{"compound": "EtSH adsorbed on AlN(0001), with three F for every four top Al atoms", "system": "molecular adsorption, coverage 1.00 nm⁻²", "method": "rev-vdW-DF2//r2SCAN+rVV10", "remark": "not checked against measurements; the slab has an unscreened polarization field; a bond of the surface opens", "adsorption energy (negative if bound) [eV]": -1.75}
{"compound": "Al(CH3)3 adsorbed on Rh(111) precovered with 2.5 Me-amd per nm²", "system": "1.57 nm² cell, Me-amd: N,N'-dimethylacetamidinate", "method": "optB88-vdW//rev-vdW-DF2", "remark": "the same calculation in rev-vdW-DF2 missed its lab check on clean surfaces; an adsorbed state may be short-lived", "adsorption energy (negative if bound) [eV]": -1.56}
{"compound": "atomic I adsorbed on Al-terminated θ-CuAl2(001) precovered with 6.8 CH3 per nm²", "system": "supercell area of 1.46 nm²", "method": "RPBE//rev-vdW-DF2", "remark": "the same calculation in rev-vdW-DF2 missed its lab check on clean surfaces; the surface itself rearranges; the layer rearranges into a higher form than its reference, and a lower one may exist", "adsorption energy (negative if bound) [eV]": -1.50, "change in adsorption energy from the clean surface (positive if weaker) [eV]": 0.88}
{"compound": "CoCp(CO)2 adsorbed on Si-terminated CoSi2(111) precovered with 2.0 (Cp) per nm²", "system": "supercell area of 1.49 nm²", "method": "r2SCAN+rVV10//rev-vdW-DF2", "remark": "the same calculation in rev-vdW-DF2 missed its lab check on clean surfaces; the search may have missed a lower arrangement of the layer", "adsorption energy (negative if bound) [eV]": -1.33, "change in adsorption energy from the clean surface (positive if weaker) [eV]": 0.29}
{"compound": "AlH(CH3)2 adsorbed on Al/Sc-terminated Al3Sc(111) precovered with 2.5 Me-amd per nm²", "system": "2.03 nm² cell, Me-amd: N,N'-dimethylacetamidinate", "method": "RPBE//rev-vdW-DF2", "remark": "the same calculation in rev-vdW-DF2 missed its lab check on clean surfaces", "adsorption energy (negative if bound) [eV]": 0.51}
{"compound": "ruthenocene (RuCp2) on the adsorbate-free Ir(111) surface", "system": "molecular adsorption, coverage 0.98 nm⁻²", "method": "vdW-DF2", "remark": "the same calculation in r2SCAN+rVV10 missed its lab check; partly dissociated, with a bond stretched by over 18%; at best metastable, as a reacted form is lower in r2SCAN+rVV10", "adsorption energy (negative if bound) [eV]": -0.78}
{"compound": "N2H4 adsorbed on Ge(100)-(2×1), with one Cl on each dimer atom", "system": "coverage 0.78 per nm², intact", "method": "r2SCAN+rVV10", "remark": "not checked against measurements", "adsorption energy (negative if bound) [eV]": -0.68}
{"compound": "Ta(NMe2)5 adsorbed on bare hexagonal La2O3(0001)", "system": "molecular adsorption, coverage 0.83 nm⁻²", "method": "RPBE-D3//r2SCAN+rVV10", "remark": "not checked against measurements", "adsorption energy (negative if bound) [eV]": -0.74}